formula	space group	case	theory	remark	result
HfZr5N5	C2/m	-	DFT (PBEsol)	-	density ρ 8.31 g/cm³; signed distance to the hull of all other phases (positive above) 9 meV atom⁻¹; N(E_F) 0.40 per eV per atom
SrEu₂Zn	Cmcm, no. 63	-	r2SCAN+rVV10	-	density ρ 5.22 g/cm³; signed distance to the hull of all other phases (positive above) 52 meV atom⁻¹; crystal binding energy relative to isolated atoms 2.21 eV atom⁻¹; N(E_F) 0.93 per eV per atom
NiIn7Si4F24	P-42m	-	PBE0	the magnetic order is undecided	max. atomic moment 0.98 μ_B; saturation magnetic polarisation J_s 0.02 T; E(lowest non-FM order) − E(FM) 0.0 meV per magnetic atom
SrCa₂V₂O₈	R-3, no. 148	-	r2SCAN+U	-	cell volume per atom 13.1 Å^3/atom
L21 Pd₂HfIn	-	-	r2SCAN+rVV10	-	density ρ 12.13 g/cm³; signed distance to the hull of all other phases (positive above) -33 meV atom⁻¹; crystal binding energy relative to isolated atoms 5.30 eV atom⁻¹; N(E_F) 0.54 per eV per atom
BaIr₂Sn₂	P4/nmm, no. 129	-	r2SCAN+rVV10	-	formation energy per atom -0.49 eV atom⁻¹
Hg₃TeS₂	C2, no. 5	-	DFT (r2SCAN)	-	net magnetization 0.00 Bohr magnetons per atom
Sc4AsS3	I4/mmm	(100) surface	DFT (r2SCAN)	-	r2SCAN E_ads(NH₃, molecular) -0.90 eV
wurtzite-derived zinc antimony nitride	Cmc2₁, no. 36	-	r2SCAN+rVV10	-	cell volume per atom 12.8 Å^3/atom
In3GaBi4	I-42m	-	r2SCAN+rVV10	-	cell volume per atom 36.2 Å^3/atom
spinel cadmium aluminum selenide	-	V(Se)⁰	r2SCAN+rVV10	-	change in net magnetic moment per vacancy 0.00 μ_B
GaAlAsP	R3m, no. 160	Ag(Al)	the study of a defect (r2SCAN, against HSE06's band edges, with one trapped carrier's self-interaction removed)	-	ΔE_f of the defect at midgap under optimal growth conditions for its formation 1.56 eV
LaSm₃Fe₄O₁₂ (121) surface	Pm, no. 6	-	r2SCAN+U	-	surface energy 1.31 J m⁻²
La₂Pd₂Ge	C2/c, no. 15	V(Pd)⁰	DFT (r2SCAN)	-	change in net magnetic moment per vacancy 0.00 μ_B
Cu₆InGe	Pmm2, no. 25	-	DFT (r2SCAN)	-	formation energy per atom 0.01 eV atom⁻¹
Y₂O₂(O₂)	C2/m, no. 12	-	hybrid DFT (HSE06)	-	electron complexity factor (HSE06) 3.2; HSE06 electron effective mass along the lightest direction 0.73 m_0; effective mass m* of electrons along the axis of largest mass from the HSE06 hybrid functional 4.77 m_0; smallest HSE06 direct gap between the first and second conduction bands near the band edge 0.46 eV; assured electron complexity factor (HSE06) 3.1; assured electron density-of-states effective mass (HSE06) 2.39 m_0
Bi2Sb2Te3Se3	R3m	-	r2SCAN+rVV10	-	density ρ 6.86 g/cm³; signed distance to the hull of all other phases (positive above) 2 meV atom⁻¹; crystal binding energy relative to isolated atoms 2.92 eV atom⁻¹
TaMo₄	I4/mmm, no. 139	Heᵢ	DFT (r2SCAN)	-	change in total magnetic moment of the cell on adding one He atom 0.00 μ_B
LiCa₃SbO₆	R-3c, no. 167	-	DFT (r2SCAN)	-	calculated V(dE_g/dV) -6.52 eV; band gap pressure coefficient 65.6 meV per GPa; calculated hydrostatic deformation potential of the lowest direct gap (dE_g^dir/dlnV) -6.87 eV
FeBe₈Ge₃Si₄P₁₆	I-4, no. 82	-	HSEsol	-	calculated E_gap 0.00 eV
Lu6In5SbO18	P1	-	r2SCANh	-	calculated E_gap 1.96 eV
PdIn₇Se₂₀	P1, no. 1	-	r2SCAN+rVV10	-	formation energy per atom -0.38 eV atom⁻¹
K2Na4Fe2O5	P42/mnm	-	r2SCAN+U	-	density ρ 2.86 g/cm³; signed distance to the hull of all other phases (positive above) 17 meV atom⁻¹
Sc₃MgAl	Cmcm, no. 63	-	DFT (r2SCAN)	-	density ρ 2.83 g/cm³; signed distance to the hull of all other phases (positive above) 16 meV atom⁻¹; crystal binding energy relative to isolated atoms 3.71 eV atom⁻¹; N(E_F) 0.68 per eV per atom